DFT results

| crystal | space group | system | method | remark | result |
|---|---|---|---|---|---|
| HfO$_{2}$ (hafnia) | Pca2$_{1}$, #29 | missing Hf atom | HSE06 | - | transition level above valence band (-2/-4) 1.97 eV; transition level below conduction band (-2/-4) 4.12 eV |
| Cu2HgSiSe3S | Cm | S vacancy | r2SCAN with HSE06 band edges | - | transition level above valence band (+2/0) 0.09 eV; transition level below conduction band (+2/0) 0.99 eV |
| Th$_{2}$NaK$_{3}$O$_{6}$ | C2/c, #15 | H interstitial defect | HSE06 | - | transition level above valence band (+1/-1) 3.68 eV; transition level below conduction band (+1/-1) 1.58 eV |
| AlGaTe$_{3}$ | Cc, #9 | Te-site N, crystallographic site 4a located at 0.36, 0.42, 0.62 | HSE06 | - | transition level above valence band (0/-1) 0.04 eV; transition level below conduction band (0/-1) 1.36 eV |
| MgBi$_{2}$S$_{4}$ | C2/m, #12 | missing S atom, Wyckoff 4i, at 0.17 0 0.68 in direct coordinates | r2SCAN with HSE06 band edges | further charges may be stable | transition level above valence band (+2/0) 1.31 eV; transition level below conduction band (+2/0) 1.02 eV |
| BaSi$_{2}$O$_{2}$N$_{2}$ | Pbcn, #60 | missing Ba atom | r2SCAN with HSE06 band edges | further charges may be stable | transition level above valence band (-1/-2) 0.95 eV; transition level below conduction band (-1/-2) 3.48 eV |
| CaSr$_{2}$O$_{3}$ | P$\bar{3}$m1, #164 | missing O atom, 2d position, fractional coordinates 1/3, 2/3, 0.85 | r2SCAN with HSE06 band edges | further charges may be stable | transition level above valence band (+2/+1) 2.26 eV; transition level below conduction band (+2/+1) 2.61 eV; transition level above valence band (+1/0) 3.95 eV; transition level below conduction band (+1/0) 0.92 eV |
| Ga$_{3}$InN$_{4}$ | Cm, #8 | missing Ga atom, crystallographic site 2a located at 0.75, 0, 0.09 | r2SCAN with HSE06 band edges | further charges may be stable | transition level above valence band (+3/+2) 0.24 eV; transition level below conduction band (+3/+2) 1.94 eV; transition level above valence band (+2/+1) 0.61 eV; transition level below conduction band (+2/+1) 1.57 eV; transition level above valence band (+1/-1) 1.15 eV; transition level below conduction band (+1/-1) 1.03 eV |
| InNbO$_{4}$ (indium niobate) | P2/c, #13 | Nb-site vanadium | HSE06 | - | transition level above valence band (+4/+2) 0.62 eV; transition level below conduction band (+4/+2) 4.26 eV; transition level above valence band (+2/0) 1.08 eV; transition level below conduction band (+2/0) 3.80 eV; transition level above valence band (0/-1) 2.88 eV; transition level below conduction band (0/-1) 2.00 eV |
| Ga$_{3}$Sr$_{3}$SbSi$_{2}$O$_{14}$ | P321, #150 | Ga-site Mn | HSE06 | - | transition level above valence band (-1/-3) 5.49 eV; transition level below conduction band (-1/-3) 0.02 eV |
| wurtzite GaN | P63mc | F on N's site next to Mg on Ga's site | r²SCAN | - | transition level above valence band (+1/-1) 2.45 eV |
| Sc$_{2}$S$_{3}$ (scandium sesquisulfide) | Fddd, #70 | Sc-site Zr, Wyckoff site 16g, x = 0.12, y = 0.12, z = 0.04 | HSE06 | further charges may be stable | transition level above valence band (+1/0) 1.97 eV; transition level below conduction band (+1/0) 0.02 eV |
| CaHfS3 | Pnma | Nb on Hf's site | DD-RSH-CAM | - | transition level above valence band (+1/0) 1.32 eV; transition level below conduction band (+1/0) 1.26 eV; transition level above valence band (0/-1) 1.79 eV; transition level below conduction band (0/-1) 0.78 eV; transition level above valence band (-1/-2) 2.35 eV; transition level below conduction band (-1/-2) 0.22 eV |
| CuAu-ordered AlGaAs$_{2}$ | P$\bar{4}$m2, #115 | As antisite on the Al site | HSE06 | - | transition level above valence band (+2/+1) 0.64 eV; transition level below conduction band (+2/+1) 1.20 eV; transition level above valence band (+1/0) 1.05 eV; transition level below conduction band (+1/0) 0.79 eV |
| anatase titania | - | Cu interstitial defect | r2SCAN with HSE06 band edges | further charges may be stable | transition level above valence band (+3/+2) 1.50 eV; transition level below conduction band (+3/+2) 2.14 eV; transition level above valence band (+2/+1) 2.73 eV; transition level below conduction band (+2/+1) 0.91 eV |
| YAG (yttrium aluminum garnet) | Ia$\bar{3}$d, #230 | Y-site Ru | r2SCAN with HSE06 band edges | - | transition level above valence band (+3/+2) 0.30 eV; transition level below conduction band (+3/+2) 5.96 eV; transition level above valence band (+2/+1) 1.38 eV; transition level below conduction band (+2/+1) 4.88 eV; transition level above valence band (+1/0) 2.53 eV; transition level below conduction band (+1/0) 3.72 eV |
| Ga2SbSe4 | P4/nnc | Se vacancy | DD-RSH-CAM | - | transition level above valence band (+2/0) 1.14 eV; transition level below conduction band (+2/0) 1.57 eV; transition level above valence band (0/-2) 1.69 eV; transition level below conduction band (0/-2) 1.01 eV; transition level above valence band (-2/-3) 2.14 eV; transition level below conduction band (-2/-3) 0.56 eV |
| Y$_{2}$OS$_{2}$ | P2$_{1}$/c, #14 | S-site N, Wyckoff 4e, x = 0.42, y = 0.22, z = 0.47 | HSE06 | - | transition level above valence band (+3/+2) 0.31 eV; transition level below conduction band (+3/+2) 3.27 eV; transition level above valence band (+2/+1) 0.48 eV; transition level below conduction band (+2/+1) 3.10 eV; transition level above valence band (+1/-1) 1.59 eV; transition level below conduction band (+1/-1) 2.00 eV |
| MgMoTeO6 | P21212 | Al on Mg's site | DD-RSH-CAM | further charges may be stable | transition level above valence band (+1/0) 4.15 eV; transition level below conduction band (+1/0) 1.09 eV |
| rutile SnO2 | P42/mnm | interstitial H | r2SCAN with HSE06 band edges | - | transition level above valence band (+1/0) 2.82 eV; transition level below conduction band (+1/0) 0.03 eV |
| orthorhombic calcium titanium oxide | - | Ti antisite on the Ca site | r2SCAN with HSE06 band edges | further charges may be stable; By its imaginary polar vibration the perfect crystal would distort at 0 K, and these numbers are for the undistorted form | transition level above valence band (+2/+1) 3.39 eV; transition level below conduction band (+2/+1) 0.53 eV |
| Zn$_{2}$CdTe$_{3}$ | Cc, #9 | Te antisite on the Cd site | DD-RSH-CAM | - | transition level above valence band (-1/-2) 1.71 eV; transition level below conduction band (-1/-2) 0.74 eV |
| WLa$_{6}$O$_{12}$ | R$\bar{3}$, #148 | La-site Gd | HSE06 | further charges may be stable; 4f levels left out | transition level above valence band (+2/0) 0.93 eV; transition level below conduction band (+2/0) 3.64 eV |
| Cu6NbVTe8 | P-42m | N on Te's site, site 4n at 0.25 0.25 0.37 | r2SCAN+rVV10 with HSE06 band edges | - | transition level above valence band (0/-1) 0.09 eV; transition level below conduction band (0/-1) 1.26 eV |